Computed values

r²SCAN ΔSCF on r²SCAN+rVV10 geometries gives a surface Zr atom (bonded to 6 O, and to F of the adsorbate; 1.6 Å below the adsorbate-free surface's top heavy atom; one of 3 alike) beside reacted NF3 (split into NO (with O from the slab, with no bond to the surface) and 3 × F (on Zr)) on bare monoclinic ZrO2(-111) (coverage 0.75 per nm²) (remark: its lab check passed, but had no case like this; other products may be lower; less sure for a transition metal in a compound) a ΔBE(Zr 3d5/2) vs. the substrate peak of 0.22 eV, an initial-state contribution to the Zr 3d5/2 core-level shift relative to the substrate peak of 0.09 eV and a final-state relaxation term in BE(Zr 3d5/2) − BE(substrate Zr 3d5/2) of 0.13 eV.